{"formula": "Al3Ga3As2Sb4", "sg": "P3m1", "xc": "HSE06", "theoretical gap between filled and empty levels [eV]": 0.159}
{"formula": "GaTi3Zr3Sb2", "sg": "P-62m", "case": "Ti_Sb^×, 27-atom supercell", "xc": "r2SCAN", "mean outward shift of the defect site's first shell of neighbours [Å]": -0.045, "largest shift of a host atom [Å]": 0.096}